Simulation summary

With Eliashberg theory (on r2SCAN's linear response, with PBEsol's spin-orbit correction), we obtain for Ti2WPd in P4/mmm a r2SCAN λ⟨ω²⟩ with spin-orbit correction where applied of 198 meV² and an electron-phonon-coupling-weighted log-average phonon energy of 18.5 meV.